First-principles data

At the r²SCAN+rVV10 level, C4H12N2NiO6S2 in P21/c shows a saturation magnetic polarisation J_s of 0.10 T.

According to r2SCAN, Sc6Ni2Te in Immm has a saturation magnetic polarisation J_s of 0.031 T and a degree of spin polarisation at the Fermi energy of -8 %.

At the r²SCAN+rVV10 level, RbAg2ReCl8 in P-1 shows a saturation magnetic polarisation J_s of 0.077 T and a degree of spin polarisation at the Fermi energy of 96 %.

According to r²SCAN+U+rVV10, RbIn2TiBr6 in P-1 has a saturation magnetic polarisation J_s of 0.034 T.

According to r2SCAN, Ca2CuRuO6 in C2 has a saturation magnetic polarisation J_s of 0.10 T.

At the r2SCAN level, CrNi14Sb in P4/mmm shows a saturation magnetic polarisation J_s of 0.30 T and a degree of spin polarisation at the Fermi energy of -80 %.

According to r2SCAN, Co3Ge in P63/mmc has a saturation magnetic polarisation J_s of 1.13 T and a degree of spin polarisation at the Fermi energy of -52 %.

According to r2SCAN, AlRhO2 in R-3m has a saturation magnetic polarisation J_s of 0.11 T and a degree of spin polarisation at the Fermi energy of -62 %.